DFT results

AcNpO4 [C2/c, no. 15] by HSE06 -> calculated least direct gap 2.95 eV
K3LuGe2O7 [P63/mmc, no. 194] by r2SCAN -> calculated least direct gap 3.81 eV